Hg4TeSO8 in P2 was studied in r²SCAN+D3(BJ), where its mean atomic volume equals 17.8 Å³ per atom. A tungsten dopant on a hafnium site (W_Hf) in Hf1 In1 Mg2 in P4/mmm, #123 (substituted fraction x = 1/8) was studied in DFT (r2SCAN), where its substitution energy E_sub equals 2.17 eV.